crystal; symmetry; method; lowest optical phonon frequency at Γ (imaginary shown as negative) [1/cm]
GaIn₂P₃; C2/m, No. 12; PET-OMat-S (machine-learned potential); -28.39